1. Ni3PdGe4 (P21/m): DFT-r2SCAN net magnetization 0.0 Bohr magnetons per atom